Calculated properties

- N2 Zr3 (R3̄c), dilute Sc impurity: DFT (r2SCAN) solution energy of Sc 0.00 eV, solution enthalpy ΔH_sol of Sc at the solid solubility limit 0.84 eV, lattice volume change per dissolved scandium atom -1.0 Å^3
- ordered Hf₀.₅Zr₀.₅C (P4/mmm), dilute Sc impurity: DFT (r2SCAN) solution energy of Sc -1.09 eV, solution enthalpy ΔH_sol of Sc at the solid solubility limit 0.10 eV, lattice volume change per dissolved scandium atom 0.4 Å^3
- C1 N1 Zr6 (P3̄1c), dilute Sc impurity: DFT (r2SCAN) solution energy of Sc 0.23 eV, solution enthalpy ΔH_sol of Sc at the solid solubility limit 0.48 eV, lattice volume change per dissolved scandium atom -0.6 Å^3